DFT results

We ran PBEsol on BaAl2Po4 in I422 and found that its incompressibility is 25 GPa.